Simulation summary

Calculations on H transfer from Rh(acac)2* to the Rh(100) surface to give Rh(CH3C(O)CHC(CH2)O)(acac)* + H* (acac: acetylacetonate) with harmonic transition-state theory on rev-vdW-DF2 (remark: this method missed its lab check on barriers) yield a log10 of the forward rate constant in s⁻¹ (200 °C) of 10.3, a log10 of the forward rate constant in s⁻¹ (300 °C) of 10.7, a log10 of the forward rate constant in s⁻¹ (400 °C) of 11.0 and a log10 of the backward rate constant in s⁻¹ (300 °C, per site at unit coverages) of 6.8. Calculations on SiHCl3* → SiHCl2* + Cl* on Si-terminated C54-TiSi2(111) (8.8 preadsorbed Si/nm²) (1.36 nm² cell) with harmonic transition-state theory on r²SCAN+rVV10//rev-vdW-DF2 (remark: the same calculation in rev-vdW-DF2 missed its lab check on clean surfaces' barriers) yield a log10 of the forward rate constant in s⁻¹ (200 °C) of 2.8, a log10 of the forward rate constant in s⁻¹ (300 °C) of 4.4, a log10 of the forward rate constant in s⁻¹ (400 °C) of 5.6, a log10 of the backward rate constant in s⁻¹ (300 °C, per site at unit coverages) of -0.4 and a log10 of the reaction probability per collision from the gas (300 °C) of -8.6. With harmonic transition-state theory on r²SCAN+rVV10//rev-vdW-DF2, we obtain for the reaction HCOOH* → COOH* + H* on Mo(321) precovered with 10.8 F per nm² (1.11 nm² cell) (remark: the same calculation in rev-vdW-DF2 missed its lab check on clean surfaces' barriers) a log10 of the forward rate constant in s⁻¹ (200 °C) of 7.0, a log10 of the forward rate constant in s⁻¹ (300 °C) of 7.9 and a log10 of the forward rate constant in s⁻¹ (400 °C) of 8.5. Calculations on Ru(cyclo-C(CH2CH3)CCHCHCH)* → Ru* + cyclo-C(CH2CH3)CCHCHCH* on Ru(10-15) with harmonic transition-state theory on optB88-vdW//rev-vdW-DF2 (remark: the same calculation in rev-vdW-DF2 missed its lab check on barriers; an adsorbate's ring lies on the surface, and has nearly left its metal; no saddle, and the path may rise further) yield a log10 of the forward rate constant in s⁻¹ (200 °C) of 5.8, a log10 of the forward rate constant in s⁻¹ (300 °C) of 7.1 and a log10 of the forward rate constant in s⁻¹ (400 °C) of 8.0. With harmonic transition-state theory on optB88-vdW//rev-vdW-DF2, we obtain for CHC(O)CCHCO* dissociation to CHC(O)CCHC* + O* at the (100) surface of iridium (remark: the same calculation in rev-vdW-DF2 missed its lab check on barriers) a log10 of the forward rate constant in s⁻¹ (200 °C) of 0.8, a log10 of the forward rate constant in s⁻¹ (300 °C) of 2.8, a log10 of the forward rate constant in s⁻¹ (400 °C) of 4.2 and a log10 of the backward rate constant in s⁻¹ (300 °C, per site at unit coverages) of 3.7. Calculations on the reaction Al(CH3)2Cl* → Al(CH3)Cl* + CH3* on Al-terminated RuAl(100) precovered with 1.9 dmbd per nm² (1.61 nm² cell, dmbd: 2,3-dimethylbutadiene) with harmonic transition-state theory on rev-vdW-DF2 (remark: this method missed its lab check on clean surfaces' barriers; may be too fast, as any rise to the separated fragments isn't counted) yield a log10 of the forward rate constant in s⁻¹ (200 °C) of 4.9, a log10 of the forward rate constant in s⁻¹ (300 °C) of 6.3, a log10 of the forward rate constant in s⁻¹ (400 °C) of 7.3 and a log10 of the reaction probability per collision from the gas (300 °C, if the layer doesn't block it) of -0.2. Calculations on the splitting of surface-bound CH2CHCH2 into surface-bound CH2CHCH and H on the Co/Si-terminated (100) face of CoSi already carrying 13.7 adsorbed silicon atoms per square nanometer (1.17 nm² cell) with harmonic transition-state theory on r²SCAN+rVV10//rev-vdW-DF2 (remark: the same calculation in rev-vdW-DF2 missed its lab check on clean surfaces' barriers; the surface itself rearranges; the layer rearranges into a higher form than its reference, and a lower one may exist; the slab's lower magnetic state isn't used) yield a log10 of the forward rate constant in s⁻¹ (200 °C) of -8.4, a log10 of the forward rate constant in s⁻¹ (300 °C) of -4.6, a log10 of the forward rate constant in s⁻¹ (400 °C) of -1.9 and a log10 of the backward rate constant in s⁻¹ (300 °C, per site at unit coverages) of -2.4. Calculations on the reaction HfCpNCl* → HfCpCl* + N* on Hf/N-terminated HfN(100) with harmonic transition-state theory on rev-vdW-DF2 (remark: this method missed its lab check on barriers) yield a log10 of the forward rate constant in s⁻¹ (200 °C) of -15.0, a log10 of the forward rate constant in s⁻¹ (300 °C) of -10.1, a log10 of the forward rate constant in s⁻¹ (400 °C) of -6.7 and a log10 of the backward rate constant in s⁻¹ (300 °C, per site at unit coverages) of 8.5. With harmonic transition-state theory on rev-vdW-DF2, we obtain for the reaction NiCp(NO)* → Ni(Cp)* + NO* on Ni-terminated δ-Ni2Si(100) (axes b < a < c) precovered with 7.6 H per nm² (1.05 nm² cell) (remark: this method missed its lab check on clean surfaces' barriers; the layer rearranges into a higher form than its reference, and a lower one may exist; may be too fast, as any rise to the separated fragments isn't counted) a log10 of the forward rate constant in s⁻¹ (200 °C) of 7.4, a log10 of the forward rate constant in s⁻¹ (300 °C) of 8.4, a log10 of the forward rate constant in s⁻¹ (400 °C) of 9.1 and a log10 of the reaction probability per collision from the gas (300 °C, if the layer doesn't block it) of 0.0. Calculations on surface reaction Al(C2H5)F* → AlF* + C2H5* over Al-terminated D0_23-ZrAl3(110) with harmonic transition-state theory on rev-vdW-DF2 (remark: this method missed its lab check on barriers) yield a log10 of the forward rate constant in s⁻¹ (200 °C) of 7.8, a log10 of the forward rate constant in s⁻¹ (300 °C) of 8.6, a log10 of the forward rate constant in s⁻¹ (400 °C) of 9.3 and a log10 of the backward rate constant in s⁻¹ (300 °C, per site at unit coverages) of 12.5. With harmonic transition-state theory on r²SCAN+rVV10//rev-vdW-DF2, we obtain for AlClI* → AlCl* + I* on η2-CuAl(001) (Al/Cu-terminated, axis convention b < c < a) (remark: the same calculation in rev-vdW-DF2 missed its lab check on barriers) a log10 of the forward rate constant in s⁻¹ (200 °C) of 8.0, a log10 of the forward rate constant in s⁻¹ (300 °C) of 8.8, a log10 of the forward rate constant in s⁻¹ (400 °C) of 9.3 and a log10 of the backward rate constant in s⁻¹ (300 °C, per site at unit coverages) of 9.4. Calculations on the reaction Hf(CH3O)(MeCp)2* → Hf(CH3O)(MeCp)* + (MeCp)* on Si-terminated HfSi(210) (axes b < c < a) with harmonic transition-state theory on optB88-vdW//rev-vdW-DF2 (remark: the same calculation in rev-vdW-DF2 missed its lab check on barriers; DFT didn't follow the whole path) yield a log10 of the forward rate constant in s⁻¹ (200 °C) of 6.6, a log10 of the forward rate constant in s⁻¹ (300 °C) of 7.7, a log10 of the forward rate constant in s⁻¹ (400 °C) of 8.6 and a log10 of the backward rate constant in s⁻¹ (300 °C, per site at unit coverages) of 4.0. With harmonic transition-state theory on RPBE//rev-vdW-DF2, we obtain for the reaction SiHCl3* → SiHCl2* + Cl* on Si-terminated CoSi2(111) precovered with 4.0 (Cp) per nm² (1.49 nm² cell) (remark: the layer has a lower arrangement that the search missed; the barrier may be too low, as DFT didn't follow the whole path; the reactant is unbound in this method, so this means little) a log10 of the forward rate constant in s⁻¹ (200 °C) of -11.3, a log10 of the forward rate constant in s⁻¹ (300 °C) of -7.1 and a log10 of the forward rate constant in s⁻¹ (400 °C) of -4.1. With harmonic transition-state theory on r²SCAN+rVV10//rev-vdW-DF2, we obtain for the reaction Al(Me-amd)* → Al* + Me-amd* on Al-terminated NiAl(100) (Me-amd: N,N'-dimethylacetamidinate) (remark: the same calculation in rev-vdW-DF2 missed its lab check on barriers) a log10 of the forward rate constant in s⁻¹ (200 °C) of 4.0, a log10 of the forward rate constant in s⁻¹ (300 °C) of 5.7, a log10 of the forward rate constant in s⁻¹ (400 °C) of 6.8 and a log10 of the backward rate constant in s⁻¹ (300 °C, per site at unit coverages) of 1.8. Calculations on SiBr3I* → SiBr2I* + Br* on the Mo/Si-terminated (110) surface of tetragonal MoSi2 with harmonic transition-state theory on rev-vdW-DF2 (remark: this method missed its lab check on barriers; the barrier may be too low, as DFT didn't follow the whole path) yield a log10 of the forward rate constant in s⁻¹ (200 °C) of 9.1, a log10 of the forward rate constant in s⁻¹ (300 °C) of 9.6, a log10 of the forward rate constant in s⁻¹ (400 °C) of 10.0, a log10 of the backward rate constant in s⁻¹ (300 °C, per site at unit coverages) of 3.1 and a log10 of the reaction probability per collision from the gas (300 °C) of 0.0. With harmonic transition-state theory on rev-vdW-DF2, we obtain for SiFCH3* dissociation to SiCH3* and F* on NiSi(010) with mixed Ni/Si termination (indexed with b < a < c) (remark: this method missed its lab check on barriers) a log10 of the forward rate constant in s⁻¹ (200 °C) of 10.0, a log10 of the forward rate constant in s⁻¹ (300 °C) of 10.4, a log10 of the forward rate constant in s⁻¹ (400 °C) of 10.7 and a log10 of the backward rate constant in s⁻¹ (300 °C, per site at unit coverages) of 6.8. With harmonic transition-state theory on rev-vdW-DF2, we obtain for Ta(NH)I3* + H* → Ta(NH)I2* + HI* on the N-terminated ε-TaN(10-11) surface (remark: this method missed its lab check on barriers; a pose with a barely broken bond is lower; the barrier may be far too high, as the path may not begin at the reactant's lowest pose) a log10 of the forward rate constant in s⁻¹ (200 °C, per site at unit coverages) of -13.0, a log10 of the forward rate constant in s⁻¹ (300 °C, per site at unit coverages) of -8.4 and a log10 of the forward rate constant in s⁻¹ (400 °C, per site at unit coverages) of -5.2. Calculations on SiH2I2* dissociation to SiHI2* + H* on the (10-12) face of Si-terminated TaSi2 carrying 3.9 N(CH3)2 per nm² (1.53 nm² cell) with harmonic transition-state theory on r²SCAN+rVV10//rev-vdW-DF2 (remark: the same calculation in rev-vdW-DF2 missed its lab check on clean surfaces' barriers; an adsorbed state may be short-lived; it may split as it lands; the layer rearranges into a higher form than its reference, and a lower one may exist; the barrier may be far too high, as the top wasn't joined to the reactant; no saddle, as the path falls straight to the products) yield a log10 of the forward rate constant in s⁻¹ (200 °C) of 6.9, a log10 of the forward rate constant in s⁻¹ (300 °C) of 7.8 and a log10 of the forward rate constant in s⁻¹ (400 °C) of 8.5. With harmonic transition-state theory on rev-vdW-DF2, we obtain for the dissociation of adsorbed Al(N(CH3)2)2F into adsorbed Al(N(CH3)2)2 and F on Al-terminated Ni2Al3(10-11) (remark: this method missed its lab check on barriers) a log10 of the forward rate constant in s⁻¹ (200 °C) of 0.1, a log10 of the forward rate constant in s⁻¹ (300 °C) of 2.3, a log10 of the forward rate constant in s⁻¹ (400 °C) of 3.9, a log10 of the backward rate constant in s⁻¹ (300 °C, per site at unit coverages) of 6.3 and a log10 of the reaction probability per collision from the gas (300 °C) of 0.0. With harmonic transition-state theory on rev-vdW-DF2, we obtain for the elementary step AlH(CH3)Cl* → Al(CH3)Cl* + H* on the Al/Cu-terminated θ-CuAl2(101) surface (remark: this method missed its lab check on barriers) a log10 of the forward rate constant in s⁻¹ (200 °C) of 11.8, a log10 of the forward rate constant in s⁻¹ (300 °C) of 12.2, a log10 of the forward rate constant in s⁻¹ (400 °C) of 12.5, a log10 of the backward rate constant in s⁻¹ (300 °C, per site at unit coverages) of 10.5 and a log10 of the reaction probability per collision from the gas (300 °C) of 0.0. With harmonic transition-state theory on RPBE//rev-vdW-DF2, we obtain for hydrogen transfer from NH2* to the Sc/Si-terminated ScSi(010) surface (c < a < b axis convention) to give NH* and H* a log10 of the forward rate constant in s⁻¹ (200 °C) of -6.0, a log10 of the forward rate constant in s⁻¹ (300 °C) of -2.6, a log10 of the forward rate constant in s⁻¹ (400 °C) of -0.2 and a log10 of the backward rate constant in s⁻¹ (300 °C, per site at unit coverages) of 2.5. Calculations on Ta(CH3)3Cl2* dissociation to Ta(CH3)3Cl* + Cl* on the (110) face of Al-terminated Al3Ta carrying 3.6 CH3CH(CH2)CH3 per nm² (1.4 nm² cell) with harmonic transition-state theory on rev-vdW-DF2 (remark: this method missed its lab check on clean surfaces' barriers; the barrier may be too high, as the path starts above the reactants' lowest state; the saddle has no imaginary mode on a rigid slab; the layer rearranges into a higher form than its reference, and a lower one may exist; may be too fast, as any rise to the separated fragments isn't counted) yield a log10 of the forward rate constant in s⁻¹ (200 °C) of 3.0, a log10 of the forward rate constant in s⁻¹ (300 °C) of 4.8, a log10 of the forward rate constant in s⁻¹ (400 °C) of 6.1 and a log10 of the reaction probability per collision from the gas (300 °C, if the layer doesn't block it) of -9.2. Calculations on the reaction Co(CO)(NO)* → Co(NO)* + CO* on Al/Co-terminated CoAl(110) with harmonic transition-state theory on RPBE//rev-vdW-DF2 (remark: a ligand is bound by another atom than usual; may include the slab's own magnetism) yield a log10 of the forward rate constant in s⁻¹ (200 °C) of 13.0, a log10 of the forward rate constant in s⁻¹ (300 °C) of 13.1 and a log10 of the forward rate constant in s⁻¹ (400 °C) of 13.1. With harmonic transition-state theory on RPBE//rev-vdW-DF2, we obtain for the reaction MoF6* → MoF5* + F* on Si-terminated Mo3Si(110) precovered with 7.4 Cl per nm² (1.35 nm² cell) (remark: the layer rearranges into a higher form than its reference, and a lower one may exist; may be too fast, as any rise to the separated fragments isn't counted; the reactant is unbound in this method, so this means little) a log10 of the forward rate constant in s⁻¹ (200 °C) of 12.5, a log10 of the forward rate constant in s⁻¹ (300 °C) of 12.5 and a log10 of the forward rate constant in s⁻¹ (400 °C) of 12.5.